Simulation summary

At the DFT (LDA) level, Cs2U2HfTiTe10 (P2/m) shows a mean density of states in a window of roughly ±0.4 eV centred on E$_F$ of 1.037 states/eV per atom, a spin polarisation near the Fermi level of 66.36 % and a highest spin moment of any atom of 1.692 Bohr magnetons.
According to DFT-PBEsol, Au$_3$BaGe (No. 129) has a cell length a of 6.376 Å and a unit-cell parameter c of 5.555 Å.
At the DFT-r2SCAN level, a BiBa$_2$(100) slab (No. 139) (thickness t = 7.8 Å) shows a work function of 2.59 eV.
At the DFT-HSE06 level, a Zn$_2$Pt$_2$Ba(100) slab (No. 139) (thickness t = 6.5 Å) (remark: doubtful: it includes the strain energy of another functional's geometry) shows a surface energy γ of 0.89 J m-2.